First-principles data

1. SrYAu2Ga2 (P-3m1): r2SCAN meta-GGA lowest zone-centre optic mode frequency (negative when imaginary) 66.47 cm^-1
2. ordered ZnGe0.5Si0.5As2 (I-42m): MACE-MPA-0 (machine-learned potential) E_f -0.16 eV per atom
3. MoPt2-type WPt2, -2.25% uniaxial strain along [100], other dimensions held: r2SCAN meta-GGA (remark: without LO-TO splitting) maximum zone-center phonon frequency (no LO-TO splitting) 191 cm^-1
4. Fe1 Ge1 Mn2 (F-43m): r2SCAN+rVV10 E_f 0.00 eV per atom
5. ordered MoS0.5SeTe0.5 (Pm), +2% biaxial strain in the (001) plane: r2SCAN+D3(BJ) (remark: without LO-TO splitting) maximum zone-center phonon frequency (no LO-TO splitting) 393 cm^-1
6. Fe1 Nb3 (Fm-3m): HISS (remark: doubtful: a missing or small moment may come from starting with too little spin, or none) lowest zone-centre optic mode frequency (negative when imaginary) 200.8 cm^-1
7. cubic antiperovskite Sr3SnO, +1.6% uniaxial strain along [001]: SCAN volume per atom 27.4 A^3/atom
8. La1 O8 Sc1 Ta2 (C2): DFT-LDA (remark: doubtful) orientationally averaged effective hole mass (harmonic average) 2.433 m_e
9. C1 Si1 (Cmmm), +2.25% shear strain between [010] and [100]: HSE06+D3(BJ) E_strained − E_unstrained 0.289 meV atom⁻¹, shear stress component 0.342 GPa
10. Ge4 Pb1 Si1 (P3m1): MACE-MPA-0 (machine-learned potential) modulus of rigidity (Hill average) 25.20 GPa, Young's modulus (Voigt–Reuss–Hill average) 65.96 GPa, stiffness matrix element C11 93.70 GPa, stiffness matrix element C12 39.38 GPa, stiffness matrix element C13 36.74 GPa, stiffness matrix element C33 105.1 GPa
11. Ba1 In2 O4 (Fd-3m): r2SCAN meta-GGA a 9.654 Å, mass density 6.362 g/cm^3, mean NN distance 2.257 Å, shortest O–neighbor distance in the first coordination shell 2.224 Å, maximum first-shell O–neighbour separation r_max 2.453 Å
12. Pd5Sn7 (I4mm): optB88-vdW near-Fermi-level density of states (DOS, window half-width ≈ 0.4 eV) 0.393 states/eV per atom
13. Au1 Pt2 (Fd-3m): AM05 (remark: doubtful) near-Fermi-level density of states (DOS, window half-width ≈ 0.2 eV) 0.468 states/eV per atom
14. Ag1 In1 Y4 (P4/mmm): DFT (PBEsol) near-Fermi-level density of states (DOS, window half-width ≈ 0.2 eV) 1.304 states/eV per atom, modulus of rigidity (Hill average) 28.86 GPa, Young's modulus (Voigt–Reuss–Hill average) 73.83 GPa, stiffness matrix element C11 81.78 GPa, stiffness matrix element C12 34.11 GPa, stiffness matrix element C13 48.25 GPa
15. Ba1 Pb1 Se2 (P63/mmc): r2SCAN meta-GGA volume per atom 32.9 A^3/atom
16. HfTa2NbC4 (P4/mmm): r2SCAN meta-GGA volume per atom 11.4 A^3/atom
17. Pb1 Se4 Sn3 (Cmmm): DFT (PBEsol) lowest zone-centre optic mode frequency (negative when imaginary) 23.91 cm^-1
18. ordered Mg0.6Zn0.4Se (R-3m): MACE-MPA-0 (machine-learned potential) lowest zone-centre optic mode frequency (negative when imaginary) 40.01 cm^-1
19. Al2 Ba1 S2 Se2 (Cccm): r2SCAN meta-GGA volume per atom 27.6 A^3/atom
20. ZrMn2As2 (I4/mmm): MACE-MPA-0 (machine-learned potential) (remark: doubtful: it relaxed to a cell whose proportions differ from the given one's by over 8%) volume per atom 15.8 A^3/atom
21. NbAu4 (I4/m): TM volume per atom 17.1 A^3/atom
22. Ag2 Cl6 Na1 Sc1 (R3): DFT (PBEsol) bulk modulus B0 34 GPa
23. Ag1 As1 Cl6 K1 (C2): DFT (PBEsol) (remark: without LO-TO splitting) maximum zone-center phonon frequency (no LO-TO splitting) 285 cm^-1
24. ZrAu2Ga (Fm-3m): HISS+SOC theoretical energy band gap 0.00 eV
25. ordered MgSi0.5Ge0.5As2 (I-4): SG4 stiffness matrix element C13 52.13 GPa, stiffness matrix element C33 64.56 GPa, stiffness matrix element C44 37.17 GPa, Poisson's ratio from the Hill-averaged bulk and shear moduli 0.324, longitudinal wave velocity of the polycrystalline aggregate 4.864 km/s, polycrystalline transverse sound velocity 2.483 km/s
26. ordered Cs0.5Rb0.5VN2 (F-43m), +2% uniaxial strain along [110]: DFT (PBEsol) E_strained − E_unstrained 2.494 meV atom⁻¹, axial stress under uniaxial loading (tensile positive) 2.298 GPa
27. Ga2 Mg1 Zn2 (I4/mmm): MACE-MPA-0 (machine-learned potential) lowest zone-centre optic mode frequency (negative when imaginary) 69.58 cm^-1
28. Pt2 Ta1 (Immm), at 12 GPa: HSEsol (remark: without LO-TO splitting) maximum zone-center phonon frequency (no LO-TO splitting) 193 cm^-1
29. Sn1 Sr4 Te5 (R-3m): MACE-MPA-0 (machine-learned potential) E_f -1.46 eV per atom
30. Cr3 Si1 (Pm-3n), -1.2% biaxial strain in the (001) plane: DFT (PBEsol) near-Fermi-level density of states (DOS, window half-width ≈ 0.2 eV) 0.649 states/eV per atom, E_strained − E_unstrained 6.007 meV atom⁻¹, average of the two in-plane principal stresses (tension taken as positive) -7.424 GPa
31. Sc2InAlN4 (Pm), -1% uniaxial strain along [010]: DFT-LDA theoretical direct band gap 2.026 eV
32. Zr3C2N (P-3m1): HSE06 hybrid DFT near-Fermi-level density of states (DOS, window half-width ≈ 0.2 eV) 0.139 states/eV per atom, modulus of rigidity (Hill average) 189.5 GPa, Young's modulus (Voigt–Reuss–Hill average) 453.3 GPa, stiffness matrix element C11 501.8 GPa, stiffness matrix element C12 124.0 GPa, stiffness matrix element C13 123.8 GPa